First-principles data

| Formula | Case | Functional | Remark | Result |
|---|---|---|---|---|
| interstitial H at the coincidence interface of tetragonal MoSi2(110) with β-Si3N4(0001) | 0.53 nm² of interface per solute atom, surface cell ratio 3:1, relative rotation 29.9°, residual Si3N4 strain 3.1% / 2.8% | r2SCAN meta-GGA | this method missed its lab check; an idealized interface, with no sites tried inside the Si3N4; may not be fully relaxed; the fracture surfaces are metastable | Rice-Wang change in the work of separation per solute atom (negative if embrittling) (solute on the MoSi2 fracture surface) 0.12 eV; change in the work of separation per area (solute on the MoSi2 fracture surface) 0.04 J/m² |
| Sc in place of one Mo atom 4.4 Å below the Mo(110) surface | - | RPBE on rescaled rev-vdW-DF2 geometries | the same calculation in rev-vdW-DF2 missed its lab check on pure metals | substitution energy (Sc taken from solid Sc, Mo returned to solid Mo) -0.08 eV |